Calculated properties

r2SCAN on HSE06 geometries run on β-Si₃N₄, complex of Ti replacing Si and a N vacancy, charge -2, spin 1/2, on the N site with 3 Si at a mean 1.74 Å, about Cs symmetry, nucleus: N with 2 Si at 1.67 Å and 1 Ti at 2.01 Å, 2.01 Å from the atom with the most spin, mean of 2 alike (remark: in a test radical the isotropic part was over 25% off the all-electron value) finished: isotropic ¹⁴N hyperfine coupling a = -2.00 MHz, axial ¹⁴N hyperfine coupling b (A∥ = a + 2b) = -0.29 MHz